Calculated properties

| Formula | Symmetry | measured | Functional | Remark | Computed Eg [eV] |
|---|---|---|---|---|---|
| Cd3BeS4 | P-43m | - | HSE06 | - | 2.8 |
| (CH3NH3)2NaRuCl6 | C2/m, no. 12 | - | HSE06 | - | 2.1 |
| K8I3BrCl4 | R-3m | - | HSE06 | - | 5.0 |
| CoLa2O6Sc | Fm-3m, no. 225 | - | HSE06 | - | 4.2 |
| Nb3O24P6Ru | R3, no. 146 | - | HSE06 | - | 2.1 |
| Li4CaCu3F12 | Im-3 | - | HSE06 | - | 5.5 |
| C10H4N2S6 | P-1 | - | r²SCAN+rVV10 | - | 0.5 |
| CeN2Ra | P6_3/mmc, no. 194 | - | HSE06 | - | 1.5 |
| barium gallate | P6_3, no. 173 | - | HSE06 | - | 4.8 |
| C7H14ClN10O6Pr | P-1 | - | HSE06 | 4f levels left out | 5.3 |
| alpha-ruthenium tetraphosphide | - | band gap = 0.38 eV (r, CdP4 type, powder, 300 to 500 K, thermal gap, twice the resistivity activation energy, resistivity vs temperature) | HSE06 | - | 1.5 |
| Co4MgO36P12 | P1, no. 1 | - | HSE06 | - | 0.1 |
| Cl4HV | C2/c, no. 15 | - | HSE06 | - | 2.8 |
| Au5ZnBi | P4/mmm | - | HSE06 | - | 0.0 |
| FeRuP2 | P21/m | - | r2SCAN | - | 0.0 |
| europium(II,III) sulfide | I-43d, no. 220 | optical gap = 1.7 eV (Th3P4 type, optical absorption edge) | r2SCAN | - | 0.0 |